Simulation summary

PET-OMat-S (machine-learned potential) run on TiGe3O8 in P2/m, neutral Ge vacancy (site 1 of 2), 48-atom cell, from the pure elements finished: formation enthalpy = 10.74 eV
r2SCAN meta-GGA run on Sc2CrIr5B2 in P4/mbm, #127, vanadium substituting for Cr, 1-in-4 replacement finished: a-axis lattice constant = 9.353 Å, c lattice constant = 3.066 Å, ⟨d⟩ from the doped site to its 8 NNs = 2.605 Å, lattice volume change on a per-atom basis = 0.073 %
PET-OMAD-S+D3(BJ) (machine-learned potential) run on SrNiO3 in P63mc, (10-10) surface, 18.5 Å film finished: surface energy per unit area = 1.00 J/m^2
r2SCAN+D3(BJ) run on TiHf2TaSe8 in P2/m, #10, Cl substituting for Se (site 2 of 4), 1-in-16 replacement (remark: doubtful: a reported test of magnetic order or of stability may not show what is said of it) finished: energy of substitution = -0.64 eV